compound  space group  system  method  remark  result
ordered Rb<sub>0.2</sub>K<sub>0.8</sub>F  C2/m  -  LDA  -  CBM effective mass 0.51 m₀
ZnInNO  Pca21  -  HSE06  -  calculated max. energy gap near E<sub>F</sub> 1.353 eV; calculated highest occupied to lowest unoccupied eigenvalue gap 1.353 eV
RhPt8Pd2  C2/m  (100) surface, 20.3 Å film  HSE06  -  calculated energy band gap 0.00 eV
GaCuSiSe<sub>4</sub>  I-4  neutral Si vacancy (V<sub>Si</sub>), simulation box of 35 atoms  r²SCAN  -  average outward relaxation of the first-neighbor shell around the defect -0.471 Å; displacement d<sub>max</sub> of the most displaced host atom 0.776 Å
Sc10In3Sb3  P-62m  -  r2SCAN+SOC  -  density of states N(E) averaged over approximately E<sub>F</sub> ± 0.4 eV 0.728 states/eV per atom
Ge<sub>7</sub>S<sub>3</sub>Se<sub>2</sub>Te<sub>2</sub>  Cm  neutral Se antisite on the Te site (Se<sub>Te</sub>) (site 2 of 2), 42-atom simulation cell, with respect to the elemental phases  HSE06  doubtful: it includes the strain energy of another functional's geometry  formation enthalpy -0.49 eV
MoWSSe<sub>3</sub>  Pm  ultrathin sheet, 2-layer-thick film  LDA  doubtful  IP 5.63 eV
AlGa<sub>2</sub>In<sub>2</sub>N<sub>5</sub>  Cm  -  r²SCAN  -  lattice parameter along the a axis 10.91 Å; b lattice parameter 3.288 Å; c 8.115 Å
Al<sub>2</sub>B<sub>3</sub>P<sub>4</sub>As  R3m  -  r²SCAN  -  calculated lowest direct band-gap energy E<sub>dir</sub> 1.657 eV
cubic BaZrO3  Pm-3m  H substituting for O, 1 in 24  r²SCAN  -  lattice parameter along the a axis 4.208 Å; average distance from the impurity site to the 2 nearest atoms 2.184 Å; volumetric strain based on volume per atom 0.184 %
Mo3Al8  C2/m  (100) surface, 13.5 Å film  MGGAC  -  work function Φ 4.11 eV
Co4ZnGa3  P4/mmm  (110) surface, 10.0 Å film  PET-OMat-S (machine-learned potential)  -  specific surface energy 1.52 J/m2
Au<sub>3</sub>MgBa<sub>2</sub>Ge<sub>4</sub>  P-4m2  Si replacing Ge (Si<sub>Ge</sub>) (site 1 of 3), 1 of 16 replaced  PET-MAD-S 1.6 (machine-learned potential)  -  energy of substitution 0.10 eV
AuNb<sub>2</sub>C  R3m  -  PBEsol  -  formation energy -0.46 eV/atom
Bi<sub>3</sub>Pt<sub>4</sub>SbSe<sub>4</sub>  Cm  -  PBEsol  doubtful: the average over energy may be far from the value at the Fermi level itself, and can even change the other way  density of states N(E) averaged over approximately E<sub>F</sub> ± 0.4 eV 0.426 states/eV per atom
HgZnSeTe  P-4m2  Li substituting for Zn (next to 4 Se), 1 in 8  HSE06  doubtful: it includes the strain energy of another functional's geometry  energy of substitution 0.05 eV
NbRu5Si4  P4/mmm  (110) surface, 8.2 Å film  HSE06  -  work function Φ 4.83 eV
IrLi<sub>2</sub>Br<sub>5</sub>Cl  P1  -  rev-vdW-DF2  -  volume 23.6 Å³ per atom
AgY<sub>3</sub>Ca<sub>3</sub>S<sub>8</sub>  R-3m  neutral S vacancy (V<sub>S</sub>) (5-fold site), 30-atom simulation cell, with respect to the elemental phases  PBEsol  -  formation enthalpy 3.22 eV
Co<sub>11</sub>Ir<sub>3</sub>  P-6m2  Au replacing Co (Au<sub>Co</sub>) (site 5 of 6), doped with 2.27% gold  r²SCAN  -  density of states N(E) averaged over approximately E<sub>F</sub> ± 0.4 eV 0.863 states/eV per atom; degree of spin polarisation around E<sub>F</sub> -47.91 %; highest spin moment of any atom 1.999 Bohr magnetons
Al<sub>3</sub>CuAg<sub>3</sub> (110)  I4mm  slab thickness = 6.3 Å  HSE06  -  work function Φ 4.38 eV
ordered Zr<sub>2</sub>Ga<sub>0.5</sub>Al<sub>0.5</sub>  P4/mcc  neutral Ga vacancy (V<sub>Ga</sub>), 24-atom simulation cell, with respect to the elemental phases  PBEsol  -  formation enthalpy 2.67 eV
CdPd<sub>2</sub>Dy<sub>2</sub> (100)  P4/mbm  slab thickness = 3.8 Å  PBEsol  -  mean distance to the closest neighbouring atom 2.719 Å; film thickness (nucleus to nucleus) 2.678 Å; minimum interatomic distance 2.686 Å
alpha-uranium(VI) oxide  P-3m1  neutral He in an interstitial position (He<sub>i</sub>), 36-atom cell, O-rich growth conditions  r²SCAN  doubtful: it includes the strain energy of another functional's geometry  formation enthalpy 0.83 eV